Computed values

Compound	Symmetry	Case	Theory	Remark	net cell magnetic moment change ΔM for one added N atom [μ_B]
Tm5PdGe2	Cmcm, No. 63	N_i	revTPSS	4f moments left out	0.00
Eu2Si	Pnma	interstitial N	r2SCAN meta-GGA	-	-1
Hf3Ni2Si3	Cmcm	interstitial N	r2SCAN meta-GGA	-	0.00
La2PtGe	P21/m	interstitial N	r2SCAN meta-GGA	-	0.00